Calculated properties

Holes in Ca2As [I4/mmm] was studied in r2SCAN + spin-orbit coupling (remark: The undoped crystal's own electrons and holes change the coefficient by 10 μV/K or more up to 10²¹ per cm³ at 300 K, up to 10²¹ at 600 K and up to 10²¹ at 900 K, and the second set's often at heavier doping and lower temperature too. Those values, of which some even have their sign reversed, hang on the overlap, and on giving electrons and holes the same relaxation time. r2SCAN can close a real gap. HSE06 gives these bands a gap of 0.39 eV), where its thermoelectric power at 900 K and a carrier density of 1e+18 cm⁻³ equals -34 μV/K, its thermoelectric power at 900 K and a carrier density of 1e+19 cm⁻³ equals -33 μV/K, its thermoelectric power at 900 K and a carrier density of 1e+20 cm⁻³ equals -24 μV/K and its thermoelectric power at 900 K and a carrier density of 1e+21 cm⁻³ equals 47 μV/K.

Within r2SCAN + spin-orbit coupling, hole carriers in orthorhombic SrLa4Al4TiO15 [No. 65] is found to have a thermoelectric power at 900 K and a carrier density of 1e+18 cm⁻³ of 839 μV/K, a thermoelectric power at 900 K and a carrier density of 1e+19 cm⁻³ of 641 μV/K, a thermoelectric power at 900 K and a carrier density of 1e+20 cm⁻³ of 443 μV/K and a thermoelectric power at 900 K and a carrier density of 1e+21 cm⁻³ of 248 μV/K.

Within HSE06 + spin-orbit coupling, holes in Bi2MgHfO6 [R3] is found to have a thermoelectric power at 900 K and a carrier density of 1e+18 cm⁻³ of 862 μV/K, a thermoelectric power at 900 K and a carrier density of 1e+19 cm⁻³ of 663 μV/K, a thermoelectric power at 900 K and a carrier density of 1e+20 cm⁻³ of 464 μV/K and a thermoelectric power at 900 K and a carrier density of 1e+21 cm⁻³ of 265 μV/K.

Hole carriers in monoclinic Ta2PtSe7 [No. 12] was studied in HSE06 + spin-orbit coupling, where its thermoelectric power at 900 K and a carrier density of 1e+18 cm⁻³ equals -18 μV/K, its thermoelectric power at 900 K and a carrier density of 1e+19 cm⁻³ equals -17 μV/K, its thermoelectric power at 900 K and a carrier density of 1e+20 cm⁻³ equals -11 μV/K and its thermoelectric power at 900 K and a carrier density of 1e+21 cm⁻³ equals 53 μV/K.

Electron carriers in half-Heusler HfRhSb was studied in HSE06 + spin-orbit coupling, where its thermoelectric power at 900 K and a carrier density of 1e+18 cm⁻³ equals -770 μV/K, its thermoelectric power at 900 K and a carrier density of 1e+19 cm⁻³ equals -576 μV/K, its thermoelectric power at 900 K and a carrier density of 1e+20 cm⁻³ equals -378 μV/K and its thermoelectric power at 900 K and a carrier density of 1e+21 cm⁻³ equals -187 μV/K.

Electron carriers in orthorhombic BaLaAuTe3 [No. 63] was studied in r2SCAN + spin-orbit coupling (remark: The undoped crystal's own electrons and holes change the coefficient by 10 μV/K or more up to 10¹⁸ per cm³ at 900 K, and the second set's often at heavier doping and lower temperature too. Those values hang on the gap, and on giving electrons and holes the same relaxation time. r2SCAN usually makes a gap too narrow. HSE06 gives these bands a gap of 1.17 eV), where its thermoelectric power at 900 K and a carrier density of 1e+18 cm⁻³ equals -583 μV/K, its thermoelectric power at 900 K and a carrier density of 1e+19 cm⁻³ equals -436 μV/K, its thermoelectric power at 900 K and a carrier density of 1e+20 cm⁻³ equals -243 μV/K and its thermoelectric power at 900 K and a carrier density of 1e+21 cm⁻³ equals -78 μV/K.

Within r2SCAN + spin-orbit coupling, hole carriers in monoclinic Mg2Sn2AsP3 [No. 5] is found to have a thermoelectric power at 900 K and a carrier density of 1e+18 cm⁻³ of 713 μV/K, a thermoelectric power at 900 K and a carrier density of 1e+19 cm⁻³ of 515 μV/K, a thermoelectric power at 900 K and a carrier density of 1e+20 cm⁻³ of 322 μV/K and a thermoelectric power at 900 K and a carrier density of 1e+21 cm⁻³ of 150 μV/K.

Within HSE06 + spin-orbit coupling, electrons in AgIrS2 [P21/m] is found to have a thermoelectric power at 900 K and a carrier density of 1e+18 cm⁻³ of -681 μV/K, a thermoelectric power at 900 K and a carrier density of 1e+19 cm⁻³ of -483 μV/K, a thermoelectric power at 900 K and a carrier density of 1e+20 cm⁻³ of -289 μV/K and a thermoelectric power at 900 K and a carrier density of 1e+21 cm⁻³ of -124 μV/K.